DFT results

1. a regular Si-O bond near the interface of amorphous SiO2 on amorphous InGaZnO4 (model 2), 2.1 Å into the amorphous SiO2 from interface 1, total charge 0, reaction: Si-O + HCl → Si-Cl + H-O: HISS (remark: one path at one site in one model; may include a change elsewhere in the stack; not checked against measurements) relative energy of the initial state (zero: separated neutral site and HCl gas molecule) 1.02 eV, apparent activation energy relative to the separated neutral site and gas-phase HCl 2.70 eV, final-state energy relative to the isolated neutral site and gas-phase HCl 2.34 eV